* TaNi2P2 in P-3m1: PBEsol C33 311.3 GPa, C44 56.67 GPa, Drude plasma energy ħω_p averaged over directions 4.947 eV, Drude plasma frequency for light polarized in the basal plane 4.656 eV, c-axis Drude plasma frequency 5.483 eV, direction-averaged resistivity scaling figure of merit (ρ_0λ) 10.07 10⁻¹⁶ Ω m²
* Pd9Mg2Cd in P-3m1: PBEsol C33 250.3 GPa, C44 40.07 GPa, ν_H 0.366, polycrystalline longitudinal sound velocity 4.623 km s⁻¹, v_t (polycrystal) 2.127 km s⁻¹, Debye temperature Θ_D from the average sound velocity 288.7 K
* Li4OI2 in I4/mmm: PBEsol C33 22.00 GPa, C44 15.78 GPa, ν_H 0.214, polycrystalline longitudinal sound velocity 3.434 km s⁻¹, v_t (polycrystal) 2.071 km s⁻¹, Debye temperature Θ_D from the average sound velocity 260.7 K
* MoGeP in P4/nmm: HSE06 C33 323.7 GPa, C44 53.26 GPa, ν_H 0.366
* Nb4SiC2P in P-6m2: PBEsol C33 358.5 GPa, C44 207.4 GPa, ν_H 0.264, polycrystalline longitudinal sound velocity 7.585 km s⁻¹, v_t (polycrystal) 4.294 km s⁻¹, Debye temperature Θ_D from the average sound velocity 597.1 K
* YNiHgSi2 in I-4m2: PBEsol C33 211.3 GPa, C44 63.95 GPa, ν_H 0.304, polycrystalline longitudinal sound velocity 4.944 km s⁻¹, v_t (polycrystal) 2.622 km s⁻¹, Debye temperature Θ_D from the average sound velocity 339.9 K
* Sc2CF2 in P-3m1: PBEsol C33 20.43 GPa, C44 27.86 GPa, ν_H 0.174, polycrystalline longitudinal sound velocity 5.481 km s⁻¹, v_t (polycrystal) 3.444 km s⁻¹, Debye temperature Θ_D from the average sound velocity 482.5 K
* YZrGe in P4/nmm: PBEsol C33 184.3 GPa, C44 49.12 GPa, Drude plasma energy ħω_p averaged over directions 3.222 eV, Drude plasma frequency for light polarized in the basal plane 3.565 eV, c-axis Drude plasma frequency 2.391 eV, direction-averaged resistivity scaling figure of merit (ρ_0λ) 16.44 10⁻¹⁶ Ω m²
* SrSn2Bi in P4/mmm: HSE06 C33 59.60 GPa, C44 19.31 GPa, ν_H 0.320, polycrystalline longitudinal sound velocity 2.986 km s⁻¹, v_t (polycrystal) 1.536 km s⁻¹, Debye temperature Θ_D from the average sound velocity 165.2 K
* YTiB4 in P6/mmm: HSE06 C33 435.0 GPa, C44 220.6 GPa, ν_H 0.108, polycrystalline longitudinal sound velocity 10.21 km s⁻¹, v_t (polycrystal) 6.771 km s⁻¹, Debye temperature Θ_D from the average sound velocity 1022 K
* Ba2Sc2P2C in I4/mmm: r2SCAN C33 53.40 GPa, C44 17.58 GPa, ν_H 0.202, polycrystalline longitudinal sound velocity 4.652 km s⁻¹, v_t (polycrystal) 2.841 km s⁻¹, Debye temperature Θ_D from the average sound velocity 323.7 K
* Sc4SnN2S in P-6m2: PBEsol C33 258.2 GPa, C44 91.06 GPa, ν_H 0.214, polycrystalline longitudinal sound velocity 7.217 km s⁻¹, v_t (polycrystal) 4.353 km s⁻¹, Debye temperature Θ_D from the average sound velocity 577.9 K